| crystal | space group | system | functional | calculated minimum direct energy gap [eV] |
|---|---|---|---|---|
| hexagonal caesium manganese bromide | P6$_{3}$/mmc, hexagonal | - | r2SCAN+D3 | 3.28 |
| Cd2SnO4 | Pbam | on the r2SCAN structure | HSE06 with spin-orbit coupling | 2.09 |